Simulation summary

crystal  symmetry  theory  ΔE_f [eV per atom]
Sr2PtH4  I4/mmm  r2SCAN+D3(BJ)  -0.73